According to r2SCAN, Sc2CrAuC (space group No. 123) has a field gradient Vzz (Au) of 16.9 ×10²¹ V/m², a field gradient's asymmetry (Au) of 0.00, a quadrupole coupling size (Au) of 223 MHz and a highest NQR line (Au) of 112 MHz.
At the r²SCAN+SOC level, LaFe5Ga7 (space group No. 44) shows a magnetic anisotropy constant of 0.094 MJ/m³ and a magnetic anisotropy energy of 0.023 meV per magnetic atom.